Simulation summary

According to PBEsol, BaSrAuBi (space group F-43m) has a C44 of 14.71 GPa, a Poisson's ratio (Voigt–Reuss–Hill average) of 0.292, a speed of sound (longitudinal, polycrystalline) of 2.769 km/s, a transverse elastic wave velocity in the polycrystal of 1.501 km/s and a Debye temperature from elastic constants of 156.4 K.